* MnTi4N5 (No. 87): r2SCAN cell volume per atom 9.5 Å3/atom
* YMgZn (No. 189): r2SCAN cell volume per atom 22.6 Å3/atom
* C10H24GaN3 (No. 2): r2SCAN+rVV10 energy above the convex hull 160 meV per atom, cohesive energy per atom 4.07 eV/atom, density 1.41 g cm⁻³
* Pd8Ge2Bi (No. 12): r2SCAN NN Pd–Ge separation 2.46 angstrom, NN Pd–Bi separation 2.78 angstrom